DFT results

compound  case  method  remark  result
amorphous In-Zn oxide (In:Zn = 1:1)  O atom (bonded to 3 In and 1 Zn; 3.79 Å from the defect) at an O vacancy (charge 0; the missing O was bonded to 1 In and 3 Zn; nearest metals Zn at 1.4 Å, Zn at 1.8 Å, Zn at 1.9 Å, In at 2.3 Å and Zn at 3.0 Å)  LAK on r²SCAN geometries  such values missed their lab check; a learned potential made the glass  ¹⁷O quadrupole coupling constant (C_Q) 1.63 MHz
substitutional defect Pb_S in an unsupported 2H-MoS2 sheet one monolayer thick  -  r²SCAN+rVV10  not checked against measurements  formation energy when neutral (from fcc Pb and α-S) 2.68 eV
AlF2I* → AlFI* + F* on Al/Ir-terminated IrAl(110)  -  rev-vdW-DF2  this method puts whole depositions too far uphill; a pose with a barely broken bond is lower  energy of reaction with all species adsorbed separately 0.95 eV
gas-phase dissociation Ir(iPr-amd)⁺ → Ir⁺ + iPr-amd  iPr-amd: N,N'-diisopropylacetamidinato  ωB97M-V//ωB97X-D3(BJ)  not checked against measurements; a ground state's spin is unsure  0 K dissociation energy 6.13 eV